We ran HSE06-D3(BJ) on r2SCAN+rVV10 geometries on one H2 molecule on free-standing graphene with a divacancy whose 4 rim atoms are replaced by N (remark: r2SCAN+rVV10 missed its lab check on the few such cases measured; one such state, which may not be the lowest) and found that its energy relative to the free gas (dissociated and chemisorbed) is -3.23 eV.